Simulation summary

With GGA-PBEsol, we obtain for hafnium vanadium oxide (HfV2O7) [Pa-3, No. 205] a calculated largest spacing between adjacent energy levels near the Fermi level of 2.653 eV and a calculated gap between the highest occupied and lowest unoccupied levels of 2.653 eV.